Task: estimate the DFT (PBEsol) result for Mn4WTi (space group P-3m1, #164) (remark: without LO-TO splitting).
Answer: top optical phonon 352 cm⁻¹

Task: estimate the PET-OMat-S (machine-learned potential) result for Cd2CaCs2Te4 (space group C2/m, #12) (remark: without LO-TO splitting).
Answer: top optical phonon 179 cm⁻¹

Task: estimate the DFT (PBEsol) result for RhC6N6H3 (space group P-31m) (remark: without LO-TO splitting).
Answer: top optical phonon 2312 cm⁻¹

Q: What does PET-OMat-S (machine-learned potential) give for Re5Ta4Ti (space group P4/mmm, #123) (remark: without LO-TO splitting)?
A: The top optical phonon is 319 cm⁻¹.

Task: estimate the SevenNet-0 (machine-learned potential) result for Ga3Sr4Ge (space group Pmm2, #25) (remark: without LO-TO splitting).
Answer: top optical phonon 151 cm⁻¹

Task: estimate the DFT (PBEsol) result for Cu4W (space group I4/m, #87) (remark: without LO-TO splitting).
Answer: top optical phonon 250 cm⁻¹

Q: What does DFT (PBEsol) give for Zr2Lu2S7 (space group Fd-3m, #227) (remark: without LO-TO splitting)?
A: The top optical phonon is 407 cm⁻¹.

Task: estimate the HISS result for Ga2La (space group P6/mmm, #191) (ε_[1-100] = -2%, uniaxial) (remark: without LO-TO splitting).
Answer: top optical phonon 268 cm⁻¹

Q: What does SevenNet-0 (machine-learned potential) give for Y12TlSn3 (space group P4/mmm) (remark: without LO-TO splitting)?
A: The top optical phonon is 127 cm⁻¹.

Task: estimate the PET-OMat-S (machine-learned potential) result for AlPt5 (space group Cmmm, #65) (remark: without LO-TO splitting).
Answer: top optical phonon 241 cm⁻¹

Task: estimate the MACE-MPA-0 (machine-learned potential) result for MoGaO4 (space group Cmmm) (remark: doubtful: it relaxed to a cell whose proportions differ from the given one's by over 8%; without LO-TO splitting).
Answer: top optical phonon 734 cm⁻¹

Q: What does PET-OMAD-S (machine-learned potential) give for SbGa3P2As2 (space group R3m, #160) (remark: without LO-TO splitting)?
A: The top optical phonon is 347 cm⁻¹.

Task: estimate the SevenNet-0 (machine-learned potential) result for AgPt8 (space group I4/mmm, #139) (remark: without LO-TO splitting).
Answer: top optical phonon 149 cm⁻¹

Q: What does PET-MAD-S 1.6 (machine-learned potential) give for HfSi6C3Ge4 (space group R3m, #160) (remark: without LO-TO splitting)?
A: The top optical phonon is 809 cm⁻¹.

Q: What does PET-OMat-S (machine-learned potential) give for HfSiSe (space group P4/nmm, #129) (+1% (100) biaxial strain) (remark: without LO-TO splitting)?
A: The top optical phonon is 327 cm⁻¹.

Q: What does PET-OMat-S (machine-learned potential) give for InPd2Zn (space group P4/mmm, #123) (remark: without LO-TO splitting)?
A: The top optical phonon is 172 cm⁻¹.

Q: What does PET-OMAD-S+D3(BJ) (machine-learned potential) give for MgAg2I4 (space group Cmmm, #65) (remark: without LO-TO splitting)?
A: The top optical phonon is 227 cm⁻¹.

Q: What does PET-OMAD-S (machine-learned potential) give for SbVO4 (space group Cmc21) (remark: without LO-TO splitting)?
A: The top optical phonon is 901 cm⁻¹.

Task: estimate the SevenNet-l3i5 (machine-learned potential) result for B2 TiAu (space group Pm-3m) (remark: without LO-TO splitting).
Answer: top optical phonon 123 cm⁻¹

Q: What does SevenNet-l3i5 (machine-learned potential) give for TiTlBr6 (space group R-3) (remark: without LO-TO splitting)?
A: The top optical phonon is 191 cm⁻¹.

Q: What does DFT (PBEsol) give for WTl4O5 (space group I4, #79) (remark: without LO-TO splitting)?
A: The top optical phonon is 733 cm⁻¹.

Task: estimate the DFT (PBEsol) result for SnPu (space group Fm-3m, #225) (remark: not the ground state; without LO-TO splitting).
Answer: top optical phonon 137 cm⁻¹

Q: What does DFT (PBEsol) give for InCd2Sc3 (space group P4/mmm, #123) (remark: without LO-TO splitting)?
A: The top optical phonon is 201 cm⁻¹.

Q: What does B3LYP give for NiScLiSi (space group F-43m, #216) (remark: without LO-TO splitting)?
A: The top optical phonon is 431 cm⁻¹.

Task: estimate the PET-MAD-S 1.6 (machine-learned potential) result for Zn5Cu4 (space group I4/mmm, #139) (remark: doubtful: it relaxed to a cell whose proportions differ from the given one's by over 8%; without LO-TO splitting).
Answer: top optical phonon 207 cm⁻¹

Task: estimate the PET-OMat-S (machine-learned potential) result for InCo3Mn2 (space group Cmmm, #65) (remark: without LO-TO splitting).
Answer: top optical phonon 300 cm⁻¹

Q: What does MACE-MPA-0 (machine-learned potential) give for GaRuCr (space group P3m1, #156) (remark: without LO-TO splitting)?
A: The top optical phonon is 234 cm⁻¹.

Task: estimate the PET-OMat-S (machine-learned potential) result for Pd3CrAs2 (space group Ibam, #72) (remark: without LO-TO splitting).
Answer: top optical phonon 296 cm⁻¹

Task: estimate the WC result for ZnRu2W (space group P4/mmm, #123) (remark: without LO-TO splitting).
Answer: top optical phonon 221 cm⁻¹

Task: estimate the DFT (PBEsol) result for Ir8Mn (space group I4/mmm, #139) (remark: without LO-TO splitting).
Answer: top optical phonon 224 cm⁻¹

Task: estimate the DFT (PBEsol) result for BiLuSr2O6 (space group C2/m, #12) (remark: without LO-TO splitting).
Answer: top optical phonon 660 cm⁻¹

Q: What does GFN1-xTB (tight binding) give for SiSn (space group F-43m) (+1.5% biaxial strain in the (111) plane) (remark: without LO-TO splitting)?
A: The top optical phonon is 353 cm⁻¹.